Simulation summary

formula, system, theory, remark, result
"Ru(0001)-p(2×2)-O (θ = 1/4, hcp sites)", "N atom (bonded to 2 C and Si) of intact adsorbed SiH3(NiPr2), at a coverage of 0.99/nm²", r2SCAN on r2SCAN+rVV10 geometries, "at best metastable, as a reacted form is lower; the hole is probably overscreened in this small cell", "Bader charge of N (with the core hole, counting its charge) -1.33 e; adsorbate's gain of Bader electrons with the core hole (which overstates the charge transfer) 0.41"
"a single Al adatom on bare Si(100), with buckled dimers (p(2×2))", unreacted with the surface, GGA-PBEsol, the same calculation in r2SCAN+rVV10 missed its lab check, binding energy against the free atom (positive if bound) 3.36 eV